Computed values

formula, space group, case, method, remark, result
"cleavage of Si(SiH3)F2-H at the Si-H bond by HF in the presence of H3O⁺ in aqueous solution, as a model of silicon", -, "microsolvated by 3 additional H2O, c(preassociated etchant) = 1 mol/L, associative path", ωB97M-V/C-PCM//B3LYP-D4, this method missed its lab check, "overall free-energy barrier ΔG‡ (25 °C, largest climb from the reactants or any earlier minimum) 80.1 kJ mol⁻¹; log10 of the Eyring rate constant per bond (s⁻¹) at 25 °C and 1 M preassociated etchant -1.2"
HfZrO4, Pc, "C on O's site next to La on Zr's site, polar orthorhombic phase, Hf and Zr in alternate (001) planes, charge 0, at a 3-fold site of O, C1 symmetry", r2SCAN, -, C–O bond length at the defect 1.443 Å; net integrated spin magnetization 1 μ_B
SnO2 with an amorphous structure, -, "reaction Sn-O + NH3 → Sn-NH2 + H-O of one molecule with one Sn-O bond, in the product state for one representative 2.06 Å Sn–O bond, attacked Sn initially coordinated by 5 O, leaving O by 3 Sn at 119° and 131° to that bond", r2SCAN+rVV10, a learned potential made the glass; other bonds change too, Bader charge on the attacked Sn atom 2.52 e; net Bader charge on the departing O -1.33 e; Bader charge of the molecule-derived N -1.33 e; Bader charge q(H) of the transferred atom 0.64 e
pristine MgO (100) facet, -, "O atom (bonded to C and Si, and to Mg of the surface; one of 4 alike) of intact adsorbed Si(OEt)4, θ = 0.71 nm⁻²", HSE06 ΔSCF on r2SCAN+rVV10 geometries, not checked against measurements, O 1s core-level shift (CLS) referenced to O bonded to C and Si in gas-phase tetraethoxysilane -1.18 eV
the product complex of the gas-phase ligand exchange TaHI4 + AlH3 → TaH2I3 + AlH2I, -, singlet, PW6B95-D3(BJ)//ωB97X-D3(BJ), not checked against measurements, relative enthalpy at 298 K (vs. separated reactants) -136.8 kJ mol⁻¹
C interstitial near the Al2O3/4H-SiC(0001) interface, -, "depth 3.1 Å in the amorphous Al2O3 from interface 1 with the Si-face (0001) 4H-SiC, bonds to 1 Al and 2 O when charged +2, to 4 Al when charged -4", HSE06, one site in one model; this method missed its lab check, "isotropic C-13 hyperfine coupling of the atom with the largest spin density, charge state -1 52.3 MHz"
aluminium nitride, -, "Ca–Sc complex (Ca_Al–Sc_Al), charge +1, spin 1, about Cs symmetry, nucleus: Sc with 4 N at 2.02 to 2.08 Å, part of the defect, 4.7 Å from the atom with the most spin", PBEsol on HSE06 geometries, transition-metal guests' couplings missed their lab check, isotropic ⁴⁵Sc hyperfine coupling constant A_iso -0.49 MHz; axial ⁴⁵Sc HFC parameter b (A∥ = A_iso + 2b) -0.08 MHz
4H-carborundum, -, "Mo interstitial (Mo_i), 4H polytype, charge +3, spin 3/2, about C3v symmetry, nucleus: Si with 4 C at 1.84 to 1.99 Å and 1 Mo at 2.55 Å, 2.55 Å from the atom with the most spin, mean of 3 alike", r2SCAN on HSE06 geometries, the ground state is unsure; the isotropic part lacks core polarization, ²⁹Si isotropic hf coupling (Axx + Ayy + Azz)/3 5.03 MHz; A_dip(²⁹Si) (A∥ = A_iso + 2A_dip) 0.09 MHz
gas-phase protolysis Cu(P(CH3)3)Cp + N2H4 → Cu(P(CH3)3)(NH2NH) + CpH, -, -, ωB97X-D3(BJ), -, newly formed Cu–N bond distance in product 1 1.83 Å; MBO of the newly formed Cu–N bond in product 1 0.94; partial atomic charge (Hirshfeld) on Cu in product 1 0.23 e; interatomic distance R(H-C) of the newly created bond in the second product 1.11 Å; Mayer bond order (MBO) of the newly formed H–C bond in the second product 0.92
TiO2 with an amorphous structure, -, "one N2 molecule, at one cell's bottleneck, in a ring of 7 Ti and 7 O atoms, centred 1.51 Å from the nearest atom of the undisturbed glass, closest contact N to Ti 2.21 Å, at the transition state", r2SCAN+rVV10, a learned potential made the glass; bonds of the glass change; a lower path may be missing, net charge of the molecule from Bader analysis -0.15 e; bond length of the molecule 1.116 Å; largest atomic displacement u_max (glass atoms only) 1.01 Å; ΔE_strain of the amorphous host 2.42 eV
"SiHCl2(ads) on NbSi2(10-12) (Si-term., 3.9 N(CH3)2/nm² preadsorbed)", -, supercell area of 1.53 nm², RPBE//rev-vdW-DF2, "the same calculation in rev-vdW-DF2 missed its lab check on clean surfaces; the surface itself rearranges; the layer rearranges into a higher form than its reference, and a lower one may exist", "E_form (ref. HCl(g), SiH4(g), H2(g)) -0.02 eV; change in adsorption energy relative to the clean surface (positive = weaker binding) 1.54 eV"
transition state in the aqueous oxidation of the Ge-Ge bond of GeH(GeH3)2-GeH3 (a cluster model of germanium) by ClO⁻, -, "3 further explicit waters, etchant at 1 mol/L, one-step oxidation; at this point: 2 Ge-O bonds form, Ge-Ge breaks and O-Cl breaks", ωB97M-V/SMD//B3LYP-D4, -, Ge-Ge WBO (bond to leaving group) 0.72; central Ge atomic charge (IAO) 0.06 e; q_IAO(leaving Ge) 0.45 e; forming-bond Ge–O Wiberg index 0.20
O vacancy occupied by a single H atom in amorphous In-Si-Zn-O (In:Si:Zn = 3:1:2), -, "EF at the CBM, chemical potentials referenced to ½O2 and ½H2", HSE06, a learned potential made the glass; not checked against measurements, SD of E_form over sites (charge state +1) 0.33 eV
glassy InGaZnO4, -, "Ga atom (neighbours O at 1.88, 1.92, 1.98, 2.03 and 2.04 Å; nearest metal Zn at 3.06 Å; 5.62 Å from the defect) at an O vacancy with one H 2.5 Å away (charge 0; as H on metal; the missing O was bonded to 2 In and 2 Zn; the metals nearest to the vacant site are In at 2.3 Å, Zn at 2.4 Å, Zn at 2.4 Å, In at 2.8 Å and Zn at 2.9 Å)", r2SCAN, not checked against measurements; a learned potential made the glass; it may ionize in a larger cell; this method's Ga and In couplings were 30 to 70% too small in two measured radicals; the isotropic part lacks core polarization; this form is never the stable one in HSE06, ⁶⁹Ga isotropic hyperfine coupling constant 171 MHz; smallest-magnitude principal component of the ⁶⁹Ga HFC tensor 168 MHz; intermediate-magnitude principal value of the ⁶⁹Ga hyperfine tensor 168 MHz; largest-magnitude principal component of the gallium-69 hyperfine interaction 176 MHz
zinc-blende GaP, F-43m, "Ti on Ga's site, charge 0, spin 1/2, about D2 symmetry, nucleus: P with 4 Ga at 2.36 Å, 5.95 Å from the atom with the most spin, mean of 4 alike", DD-PBE0 on HSE06 geometries, -, Voronoi atomic spin population ρ 0.001 electrons
cubic ceric oxide, -, "O vacancy (V_O), net spin moment: 1 μB for charge +1, 2 μB for charge 0", HISS, "such barriers missed their lab check, and real ones can be far lower", electron capture barrier from Marcus theory (initial charge state +1) 0.01 eV; Marcus barrier for hole capture in charge state 0 1.10 eV